Within transition-state theory with Eckart tunneling on r²SCAN-D4//ωB97X-D3(BJ), the gas-phase ligand-exchange reaction MoBr$_4$ + SiH$_2$I$_2$ → MoBr$_3$I + SiH$_2$BrI (remark: not checked against measurements) is found to have a decadic logarithm of the reaction rate constant in cm³ per molecule per second at 100 °C in the high-pressure limit of -25.1, a decadic logarithm of the reaction rate constant in cm³ per molecule per second at 200 °C in the high-pressure limit of -23.0, a decadic logarithm of the reaction rate constant in cm³ per molecule per second at 300 °C in the high-pressure limit of -21.6 and a decadic logarithm of the reaction rate constant in cm³ per molecule per second at 400 °C in the high-pressure limit of -20.5.

Within optB88-vdW//rev-vdW-DF2, H2 adsorbed on Mo(321) precovered with 6.3 I per nm² (1.11 nm² cell) (remark: the same calculation in rev-vdW-DF2 missed its lab check on clean surfaces; an adsorbed state may be short-lived; it may split as it lands; it binds differently on the clean surface) is found to have a shift in adsorption energy vs. the clean surface (positive if weaker) of 0.34 eV.